First-principles data

According to GGA-PBE, TiNbSi₄(110) surface [F222, #22] (4.2 Å thick) has an E_vac − E_F of 4.09 eV. According to GGA-PBE, the (010) surface of MoP2 [Cmc21] (22.5 Å film) has an E_vac − E_F of 4.80 eV. According to GGA-PBE, a (111) film of Nb (about 10 Å thick, with Au for the outermost Nb) has an E_vac − E_F of 4.58 eV. According to PBEsol+U, the (001) facet of nickelous oxide (NiO) [Fm3̄m, #225] (10.2 Å thick) (remark: doubtful) has an E_vac − E_F of 4.27 eV. When NiO (Fm-3m) is measured, the work function is 6.3 eV (photoemission spectroscopy).